Simulation summary

Cs2Ca2AsP in P4mm, #99 by vdW-DF => average volume per atom 37.4 Å³ per atom